Simulation summary

* α-Al₂O₃ (R3̄c, No. 167), nickel interstitial, charge +1, spin 1/2, about Ci symmetry, nucleus: Al with 6 O at 1.84 to 1.97 Å, 3.67 Å from the atom with the most spin, mean of 2 alike: HSE06 (remark: the isotropic part lacks core polarization) ²⁷Al Fermi contact coupling A_iso 3.10 MHz, ²⁷Al dipolar hyperfine coupling b (A∥ = a_iso + 2b) 0.59 MHz
* wurtzite AlN, substitutional sulfur impurity at the nitrogen site paired with a vacancy on the nitrogen sublattice, charge -1, spin 1/2, about C1 symmetry, nucleus: Al with 2 N at 1.97 to 2.00 Å, 1 S at 2.33 Å and 1 Al at 2.45 Å, 2.81 Å from the atom with the most spin: DD-PBE0 on HSE06 geometries (remark: the isotropic part lacks core polarization) ²⁷Al Fermi contact coupling A_iso -26.6 MHz, ²⁷Al dipolar hyperfine coupling b (A∥ = a_iso + 2b) 12.0 MHz